crystal; space group; system; functional; remark; valence band maximum below the vacuum level [eV]
Ba2RhTaO6(10-10) surface; No. 164; -; r2SCAN; -; 3.84
LiLuO2(001) surface; No. 141; -; r2SCAN; -; 4.15
RbCaAs; P4/nmm; (001) surface; r²SCAN+rVV10; -; 2.40
β-copper(I) azide(001) surface; -; -; r²SCAN+rVV10; -; 4.02
Nd3YTi4O14(11-20) surface; No. 166; -; r2SCAN; 4f levels left out; 5.91
Li2CeAs2(0001) surface; No. 164; -; r²SCAN+rVV10; -; 3.82
K2BeO2(10-1) surface; No. 14; -; r²SCAN+rVV10; -; 3.19
cubic perovskite KPaO3(100) surface; -; -; r2SCAN; -; 4.32
ZrGe2N4; P-3m1; (0001) surface; r²SCAN+rVV10; -; 6.68
CsSiHS(001) surface; No. 11; -; r²SCAN+rVV10; -; 3.39
Si(NH2)N(010) surface; No. 29; -; r²SCAN+rVV10; -; 5.39
β-lead dioxide(110) surface; -; -; r²SCAN+rVV10; -; 7.81
I-Cu2WS4; I-42m; (001) surface; r²SCAN+rVV10; -; 5.90
aluminum antimonate(100) surface; No. 109; -; r²SCAN+rVV10; -; 7.96
indium(I) bromide(010) surface; No. 63; -; r²SCAN+rVV10; -; 4.41
ScBe3AlC3(10-1) surface; No. 11; -; r2SCAN; -; 3.68